Calculations on the (112̄0) face of ordered Sc₀.₅Al₀.₅N (R3̄m) (6.1 Å film) with SCAN yield an ionization energy of 4.03 eV.